According to r2SCAN, C49 HfSi2 has an enthalpy of formation of -0.56 eV/atom. At the r2SCAN level, Zr2Ru5Si3 [R-3m] shows an enthalpy of formation of -0.75 eV/atom. At the r2SCAN level, monoclinic Y2IrO6 [P21/c] shows an enthalpy of formation of -2.47 eV/atom. At the r²SCAN+rVV10 level, orthorhombic HfPt2 [Cmcm] shows an enthalpy of formation of -1.11 eV/atom. According to r2SCAN, orthorhombic TbPdGe [Imm2] has an enthalpy of formation of -1.06 eV/atom. At the r²SCAN+rVV10 level, cubic Zr3Hg [Pm-3n] shows an enthalpy of formation of -0.24 eV/atom. According to r2SCAN, Cu6GaO8 [Fm-3m] has an enthalpy of formation of -0.90 eV/atom. At the HSEsol level, Cu2O [Pn-3m] shows an enthalpy of formation of -0.50 eV/atom. When it is measured, the formation enthalpy is -170 kJ/mol (cuprite).